{"compound": "an O vacancy near the interface of amorphous HfO2 on amorphous InGaZn4O7", "system": "5.1 Å into the amorphous InGaZn4O7 from interface 2, at a site bonded to 2 Ga + 2 Zn, Fermi level at the VBM of amorphous InGaZn4O7, against O2 molecules", "method": "r2SCAN meta-GGA", "remark": "one site in one model; the defect moves or rebonds away from this site; not checked against measurements", "formation energy of the defect with charge q = +1 [eV]": 3.57}